Computed values

TASK gives trigonal NaZnCoH6 (space group P312, no. 149) a theoretical VBM–CBM gap of 2.33 eV.